Simulation summary

crystal  case  theory  remark  Al 2p3/2 binding energy shift relative to the substrate peak [eV]
pristine AlN(10-10)  surface Al atom (bonded to 3 N, and to O of the adsorbate; level with the adsorbate-free surface's top heavy atom; Al-N 1.78 to 1.87 Å, Al-adsorbate O 1.97 Å) beside intact adsorbed CoCp(CO)2, coverage 1.08 per nm²  PBEsol ΔSCF on r2SCAN+rVV10 geometries  its lab check passed, but had no case like this  0.54
hydroxylated α-Al2O3(0001), with 15.3 bridging OH per nm²  Al atom (in C6H14AlO2; bonded to 2 O, and to 3 O of the surface) of the adsorbed product of the step O-H* + Al(OiPr)3 → O-Al(OiPr)2* + iPrOH, coverage 0.73 per nm²  HSE06 ΔSCF on r2SCAN+rVV10 geometries  its lab check passed, but had no case like this; the product may have lower forms  0.42